Calculated properties

Compound  System  Method  Remark  Result
Si(100)-(2×1) with every dimer capped by one NH2 and one H, the NH2 groups aligned on one side of the row  surface N atom (bonded to 2 H and Si, and to Si of the adsorbate; donating an H bond to N; 0.1 Å below the adsorbate-free surface's top heavy atom) beside intact adsorbed Si2Cl6, coverage 0.85 per nm²  r2SCAN+rVV10  -  shortest bond length N-H 1.02 Å; longest bond length N-H 1.03 Å; bond length N-Si 1.87 Å; bond length N-Si (to the adsorbate) 1.95 Å; hydrogen-bond length from H to its acceptor (donated to N) 2.23 Å
monoclinic HfO2(001) after amination, with bridge-bonded NH2 at 3.8 nm⁻² and bridge-bonded OH at 3.8 nm⁻²  surface N atom (bonded to 2 H, and to C of the adsorbate; donating an H bond to O; 1.7 Å above the adsorbate-free surface's top heavy atom) beside reacted W(CO)6 (turned into C6H2NO6W (with NH2 from the slab, on Hf)), coverage 0.95 per nm²  r2SCAN+rVV10  the surface is metastable, as it has a lower form; other products may be lower  shortest bond length N-H 1.00 Å; longest bond length N-H 1.02 Å; bond length N-C (to the adsorbate) 1.33 Å; hydrogen-bond length from H to its acceptor (donated to O) 1.99 Å
GaN(0001) with 75% NH2 and 25% NH3 on the top-layer Ga sites  surface N atom (bonded to 3 H and Ga; donating 2 H bonds to N, donating an H bond to O; 0.1 Å below the adsorbate-free surface's top heavy atom) beside reacted hexafluoroacetylacetone (enol) (split into C5HF6O2 (with no bond to the surface) and H (on N)), coverage 0.95 per nm²  r2SCAN+rVV10  the slab has an unscreened polarization field; other products may be lower  shortest bond length N-H 1.02 Å; longest bond length N-H 1.05 Å; bond length N-Ga 1.97 Å; shortest hydrogen-bond length from H to its acceptor (donated to N) 1.81 Å; hydrogen-bond length from H to its acceptor (donated to O) 1.70 Å